With PBEsol ΔSCF on r²SCAN+rVV10 geometries, we obtain for an O atom (bonded to C and Si, and to Ru of the surface) of intact adsorbed SiMe3(OMe) on clean Ru(0001) (coverage 0.99 per nm²) (remark: its lab check passed, but had no case like this) a core-level O 1s binding energy (from the Fermi level, calibrated to one measured line) of 532.53 eV.

With ωB97M-V//r²SCAN+rVV10, we obtain for the reaction O-H* + WF6 → O-WF5* + HF at a full inhibitor layer of (dimethylamino)trimethylsilane (bound by SiMe3(NMe2) + H* → SiC3H9* + C2H7N; 2.8 per nm²), less one molecule per cell, on amorphous SiO2 with 4.1 OH per nm² (1.45 nm² cell) (remark: not checked against measurements; one patch of a glass that a learned potential made; the slab has a lower form) a transition-state energy (relative to the separated reactants) of 0.67 eV, an activation barrier (from the adsorbed state) of 1.07 eV, a shift of the transition-state energy by the inhibitor (inhibited less uninhibited surface, each at its best site) of 0.58 eV, a reaction energy (from the separated reactants to the adsorbed products) of 0.10 eV and a reaction energy (from the separated reactants to the separated products) of 0.09 eV.

With ωB97X-D3(BJ), we obtain for gaseous SiMe(NH2)3 (name: triamino(methyl)silane) a Hirshfeld charge on the Si atom of 0.45 e, a Hirshfeld charge on the methyl ligand of -0.10 e and a Hirshfeld charge on each amido ligand of -0.12 e.

With PBEsol, we obtain for the fluorine interstitial in MgO (in the lowest form on its migration path) (remark: not checked against measurements) a lowest principal value of the elastic dipole (positive if it expands the crystal) (charge +1, Fermi level at the valence band top) of 11.0 eV, a middle principal value of the elastic dipole (positive if it expands the crystal) (charge +1, Fermi level at the valence band top) of 13.9 eV and a highest principal value of the elastic dipole (positive if it expands the crystal) (charge +1, Fermi level at the valence band top) of 20.7 eV.